the reaction CH3CH2I* → CH2CH2I* + H* on Ru(0001) precovered with 1.3 cod per nm², 1.59 nm² cell, cod: 1,5-cyclooctadiene / harmonic transition-state theory on rev-vdW-DF2 (remark: this method missed its lab check on clean surfaces' barriers; the saddle is mainly another motion than the bond's breaking; may be too fast, as any rise to the separated fragments isn't counted; a reactant or product has no intact minimum; further bonds break past the saddle) / log10 k_fwd (s⁻¹) at 200 °C 12.5 / log10 k_fwd (s⁻¹) at 300 °C 12.6 / log10 k_fwd (s⁻¹) at 400 °C 12.7
reaction Cu(P(CH3)3)(acac)* → Cu(P(CH3)3)* + acac* on Al-terminated θ-CuAl2(001) precovered with 8.2 O per nm², 1.83 nm² cell, acac: acetylacetonate / optB88-vdW//rev-vdW-DF2 (remark: the same calculation in rev-vdW-DF2 missed its lab check on clean surfaces' barriers; the layer has a lower arrangement that the search missed; the saddle has no imaginary mode on a rigid slab; the surface itself rearranges; counts from the reactant's rearranged layer; the search may have missed a lower arrangement of the layer; the saddle is mainly another motion than the bond's breaking; it binds differently on the clean surface; the clean surface's cell may differ in width; the clean surface's value is doubtful) / coverage-induced shift of the transition-state energy from its clean-surface value, both relative to the gas phase 0.03 eV
the aqueous equilibrium [Co(C2H8N2)2(H2O)2]²⁺ + C2H8N2 ⇌ [Co(C2H8N2)3]²⁺ + 2 H2O, ligand, in any protonation state: ethylenediamine / PBE0-D3(BJ)/SMD//B3LYP-D4 with 12 explicit outer waters (remark: the same calculation in ωB97M-V/SMD missed its lab check; the method's mean absolute error on like measurements is 3.3 log units; a structure keeps a stray imaginary mode) / log K for binding at 25 °C 4.7
MgZnO2:Nb (space group Pmc2₁) with Nb substituting 6.25% of Mg, [Nb_Mg] = 1.3×10²¹ cm⁻³, ordered alloy, periodically repeated neutral dopants, lattice constants fixed at the undoped r2SCAN values, no SOC / DFT-r2SCAN (remark: not checked against measurements) / mean energy of the minority-spin Nb d level in the conduction band relative to the VBM 5.68 eV / bottom of the minority-spin Nb d level in the conduction band above the valence band edge 5.23 eV / top of the minority-spin Nb d-derived conduction-band states, measured from the valence band maximum 6.80 eV / electron filling of the minority-spin niobium d level within the conduction band 0.0 % / share on Nb of the minority-spin Nb d level in the conduction band 57 %
p(2×2)-reconstructed clean Si(100) with buckled dimers, one impact of a neutral 25 eV Kr atom, perpendicular incidence, nominal impact point 0.1 Å from the topmost Si, incidence axis 0.10 Å from Si in the top layer and 1.82 Å from Si 1.4 Å below that layer, Ts = 0 K / r2SCAN molecular dynamics (remark: one trajectory, not a mean) / kinetic energy of the remaining atoms at the end of the simulation (610 fs) 5.07 eV / change in potential energy ΔU at the end of the trajectory, t = 610 fs 8.34 eV / energy lost to the surrounding solid (modeled as damping) by the end of the simulation at 610 fs 9.13 eV
beta-gallium oxide, defect pair of substitutional magnesium on the gallium site and substitutional aluminum on the gallium site, charge +1, spin 1, on the Ga site with 6 O at a mean 2.00 Å and the Ga site with 6 O at a mean 2.00 Å, about C1 symmetry, nucleus: Ga with 4 O at 1.80 to 1.93 Å, 3.63 Å from the atom with the most spin / DFT-HSE06 (remark: the isotropic part lacks core polarization) / isotropic hf interaction constant a of ⁶⁹Ga -37.6 MHz / dipolar hyperfine coupling T(⁶⁹Ga) (A∥ = A_iso + 2T) 1.03 MHz
reaction OH* → H* + O* on Si/Ti-terminated C54-TiSi2(131) (axes a < b < c) / r2SCAN+rVV10//rev-vdW-DF2 (remark: not checked against measurements) / reaction energy relative to isolated adsorbed species, without coadsorbate interactions -0.69 eV
amorphous multicomponent oxide with In, Ga and Zn cations in a mole ratio of 5:1:6, Zn atom (bonded to 4 O; 3.89 Å from the defect) at interstitial H (charge -1; as H on metal; nearest metals Zn at 1.6 Å, In at 2.0 Å, In at 3.3 Å, In at 3.3 Å and Zn at 3.4 Å) / LAK on r2SCAN geometries (remark: such values missed their lab check; a learned potential made the glass; usually not the lowest form at this charge; the sign means little, as η is near 1) / ⁶⁷Zn quadrupole coupling C_Q (eQV_zz/h) 21.5 MHz
monoclinic HfO2 (P21/c), Ba on Hf's site next to W on Hf's site, charge 0, atom: O with 1 W at 1.84 Å, 1 Hf at 2.23 Å and 1 Ba at 2.59 Å, 1.8 Å from the defect / PBEsol ΔSCF on r2SCAN geometries (remark: such values missed their lab check) / O 1s binding energy shift with respect to the corresponding site in the pristine bulk 0.41 eV / O 1s binding energy minus its site-averaged value in the defect-free lattice 0.18 eV
TDMAT adsorbed on the bare Al(111) surface, undissociated, 0.91 molecules/nm² / r2SCAN+rVV10 (remark: partly dissociated, with a bond stretched by over 18%; some Bader basins are ill defined) / Bader net charge on the adsorbed molecule or its fragments -0.74 e
elementary step CHCCHCHC* + * → CHCHC* + CHC* on Ir(100) / RPBE//rev-vdW-DF2 (remark: not checked against measurements) / reaction energy relative to isolated adsorbed species, without coadsorbate interactions 0.32 eV
hydroxylated α-cristobalite SiO2(101) (single silanols, 4.9 OH/nm²), reaction O-Y(MeCp)2* + H2O → O-Y(MeCp)(OH)* + MeCpH (co-reactant's ligand exchange; following O-H* + Y(MeCp)3 → O-Y(MeCp)2* + MeCpH; the grafted Y is bonded to one O and one OH of the surface), 1.63 nm² surface cell / HSE06-D3(BJ)//r2SCAN+rVV10 (remark: r2SCAN+rVV10 missed its lab check on barriers; the path ends above the lowest product, and the step's own rise may be far lower) / overall energy barrier including desorption (largest rise from any state to a subsequent one) 1.72 eV
gas-phase oxidative addition of HI to the rhodium complex Rh(hfac)(CO)2, yielding RhH(hfac)I(CO)2, hfac: hexafluoroacetylacetonate / PBE0-D3(BJ)//ωB97X-D3(BJ) (remark: the same calculation in ωB97M-V missed its lab check on transition metals' reaction enthalpies) / ΔHr(T = 298 K) -16.4 kJ/mol
alpha-gallium nitride, defect pair of the fluorine interstitial and substitutional arsenic on the nitrogen site, charge 0, spin 1/2, about Cs symmetry, nucleus: Ga with 4 N at 1.97 to 2.01 Å and 1 F at 2.04 Å, 3.79 Å from the atom with the most spin, mean of 2 alike / DFT-HSE06 (remark: this charge is never the stable one; the isotropic part lacks core polarization) / isotropic hf interaction constant a of ⁶⁹Ga -13.1 MHz / dipolar hyperfine coupling T(⁶⁹Ga) (A∥ = A_iso + 2T) 0.46 MHz
H-decorated V_N near the interface between Si3N4 and the polar GaN surfaces, N-face (000-1) GaN/a-Si3N4 interface 2, 1.4 Å into the Si3N4 / TASK (remark: one site in one model; shallow levels aren't counted; the passivant doesn't stay bonded at the defect; its depth differs with its charge) / thermodynamically stable charge state for EF at the GaN valence band maximum 2 e / most stable defect charge when the Fermi energy is at the bottom of the GaN conduction band 0.00 e
cluster of 2 gold atoms on the tungsten (110) surface with half a monolayer of oxygen ordered (2×1) in threefold hollow sites, best structure from the search, no reaction with the substrate / DFT-PBEsol (remark: the same calculation in r2SCAN+rVV10 missed its lab check) / per-atom dissociation energy of the supported cluster into isolated adatoms 0.10 eV / energy to remove one atom from the cluster as an isolated adatom 0.19 eV / energy per atom above the bulk-metal reference 0.24 eV / Eb/n relative to isolated gas-phase atoms (positive = bound) 3.49 eV
elementary step RuCl2(CO)3(ads) → RuCl(CO)3(ads) + Cl(ads) on CsCl-structured RuSi(110) terminated by both Ru and Si, at CH3 precoverage of 6.2 nm⁻², 0.97 nm² surface supercell / rev-vdW-DF2 (remark: this method missed its lab check on clean surfaces' barriers; the barrier may be too high, as the path starts above the reactants' lowest state; the saddle has no imaginary mode on a rigid slab; the surface itself rearranges; the layer rearranges into a higher form than its reference, and a lower one may exist) / apparent activation energy relative to the gas-phase reactant -0.75 eV / coverage-induced shift of the transition-state energy from its clean-surface value, both relative to the gas phase 2.12 eV
the reactant complex of the gas-phase protolysis Ta(CH3O)2(CH3)Cl2 + CH3OH → Ta(CH3O)3Cl2 + CH4, singlet / ωB97X-D3(BJ) / distance between the H and C atoms that become bonded in the reaction 2.30 Å / Mayer bond order of the H–C bond formed in the reaction 0.00
gas-phase dissociative ionization e⁻ + NbF5(NHMe2) → NbF5 + HNMe2⁺ + 2 e⁻ / B2GP-PLYP-D3(BJ)//ωB97X-D3(BJ) (remark: not checked against measurements) / thermochemical reaction threshold ΔE(0 K) 9.62 eV
gold cluster (n = 4) on a monolayer MoSe2 support, adsorbed without reacting with the surface / DFT-PBEsol (remark: the same calculation in r2SCAN+rVV10 missed its lab check; the flat form isn't level) / total energy difference, heaped or upright configuration minus flat-lying configuration -0.95 eV
NH3-facilitated water attack on cluster-modeled SiGe (GeH2(OH)-SiH3) with Ge-Si bond rupture in an aqueous medium, adduct-free direct pathway, 1 M etchant, 3 added explicit waters / PBE0-D3(BJ)/SMD//B3LYP-D4 (remark: this method missed its lab check) / Gibbs free energy of association of the separated reactants into the reactant complex at 25 °C 18.3 kJ/mol / relative free energy of the first TS at 25 °C (Ge–O formation, Ge–Si rupture and H transfer, separated reactants taken as zero) 122.4 kJ/mol / ΔG(INT) relative to isolated reactants (bond cleaved, new group on central atom, T = 25 °C) 104.1 kJ/mol / G_rel of the 2nd TS (H transfer, 25 °C, reference: reactants at infinite separation) 114.1 kJ/mol / G(product complex) − G(separated reactants) at 25 °C 9.5 kJ/mol
MgZnO2 (Pmc21) with W on 12.5% of the Zn sites (2.6×10²¹ cm⁻³), ordered alloy, periodic array of neutral dopants, at the undoped r2SCAN lattice, site symmetry m, no spin-orbit coupling / HSE06 on r2SCAN geometries (remark: not checked against measurements) / computed energy gap of the pure host crystal 3.845 eV
gallium zinc oxide (amorphous, 2 Ga per 1 Zn), O atom (bonded to 3 Ga; 3.22 Å from the defect) at an O vacancy (charge 0; the missing O was bonded to 3 Ga; nearest metals Ga at 1.6 Å, Ga at 1.7 Å, Zn at 3.4 Å, Zn at 3.4 Å and Ga at 3.5 Å) / DFT-r2SCAN (remark: such values missed their lab check; a learned potential made the glass; includes a lasting rearrangement of the glass) / ¹⁷O NMR quadrupolar coupling parameter C_Q 5.98 MHz / EFG asymmetry parameter η 0.12
reaction hfac* + HI* → Hhfac* + I* on Cu(111), Hhfac: hexafluoroacetylacetone (enol), hfac: hexafluoroacetylacetonate / harmonic transition-state theory on optB88-vdW//rev-vdW-DF2 (remark: the same calculation in rev-vdW-DF2 missed its lab check on barriers; the path may rise further; only an estimate, as no saddle converged) / log10 of the site-normalized forward rate constant in s⁻¹ at unit coverages, 200 °C 10.9 / log10 of the site-normalized forward rate constant in s⁻¹ at unit coverages, 300 °C 11.2 / log10 of the site-normalized forward rate constant in s⁻¹ at unit coverages, 400 °C 11.4 / log10 kb (s⁻¹ per site, unit coverages) at 300 °C 1.0
initially clean α-MoO3(010) surface after adsorption of 7.0 HCl molecules per nm², surface unit cell of 1.29 nm² / r2SCAN+rVV10 (remark: a rebuilt layer, which a real surface needn't reach; the slab may be too thin) / modification-induced vacuum level shift, measured against the potential deep inside the slab -0.67 eV
Si0.5Ge0.5(100) with OH bonded to each dimer's Si and H bonded to its Ge, alternating from side to side along the dimer row, band of the Si-O stretch of OH bonded to Si (mixed with the bend of OH bonded to Si; motion of the slab's own bonds; the lower in wavenumber of 2 such; 3 modes per cell) at the reacting site before the step O-H* + SiMe3(NMe2) → O-SiMe3* + HNMe2, 1.2 nm² supercell / r2SCAN+rVV10 (remark: one random arrangement of the alloy) / minimum harmonic wavenumber among the band's modes 792 1/cm / maximum harmonic wavenumber among the band's modes 813 1/cm / harmonic vibrational wavenumber for light polarised along the surface normal 812 1/cm / ω_harm (E ∥ surface) 802 1/cm
Ge at the coincidence interface between Ru(0001) and β-Si3N4(0001), 1 solute per 1.58 nm², 25:3 surface unit cell match, twist angle 30°, Si3N4 strain 2.6% and 2.6% / DFT-PBEsol (remark: the same calculation in r2SCAN missed its lab check; an idealized interface, with no sites tried inside the Si3N4; the fracture surfaces are metastable) / ΔW_sep per solute atom (Rice-Wang), solute on the Ru fracture surface, negative for embrittlement -0.46 eV
the reaction TiCpCl3* + Si* → TiCpCl2* + SiCl* on Si/Ti-terminated Ti5Si3(0001) / rev-vdW-DF2 (remark: this method puts whole depositions too far uphill; the program warned about an electronic state; an adsorbate's ring lies on the surface, and has nearly left its metal) / reaction energy relative to isolated adsorbed species, without coadsorbate interactions -1.16 eV
the gas-phase ligand exchange MoI4 + SiH3N(CH3)2 → Mo(N(CH3)2)I3 + SiH3I / ωB97M-V//ωB97X-D3(BJ) (remark: not checked against measurements) / enthalpy of activation at 298 K (triplet pathway, from separated reactants) 17.6 kJ/mol
amorphous multicomponent oxide with In, Ga and Zn cations in a mole ratio of 2:1:2, In atom (bonded to 5 O at 2.14 to 2.25 Å), no defects, quench #7 / DFT-r2SCAN (remark: such values missed their lab check, which had only other elements; a learned potential made the glass) / ¹¹⁵In nuclear quadrupole coupling constant (C_Q) 253 MHz / EFG asymmetry parameter η 0.08
a-ZnSnO3, reaction Sn-O + NH3 → Sn-NH2 + H-O of one molecule with one Sn-O bond, reaction at Sn in 6-fold O coordination, cleaving a representative 2.04 Å bond to O that is linked to 2 Sn and 1 Zn at 127° and 128° to the cleaved bond / r2SCAN+rVV10 (remark: this method missed its lab check on reaction energies; a learned potential made the glass; other bonds change too; the search is unsure in glasses with a metal; includes a lasting rearrangement of the glass) / free energy change of the reaction at 25 °C with every gaseous species at 1 bar 1.59 eV / free energy change of the reaction at 400 °C with every gaseous species at 1 bar 2.27 eV / free energy change of the reaction at 900 °C with every gaseous species at 1 bar 3.12 eV
amorphous In-Ga-Zn oxide (In:Ga:Zn = 1:2:1), O atom (bonded to 2 In and 1 Zn; 2.93 Å from the defect) at an O vacancy holding one H (charge +1; as H on metal; the missing O was bonded to 2 In, 1 Ga and 1 Zn; nearest metals Zn at 2.0 Å, In at 2.2 Å, In at 2.3 Å, Ga at 2.5 Å and In at 3.3 Å) / DFT-r2SCAN (remark: such values missed their lab check; a learned potential made the glass) / ¹⁷O NMR quadrupolar coupling parameter C_Q 4.74 MHz / EFG asymmetry parameter η 0.26